crystal  symmetry  system  theory  energy per atom referenced to the P3m1 structure [meV atom⁻¹]
4H-SiC  P63mc  started as P63mc  MEAM (force field)  1.46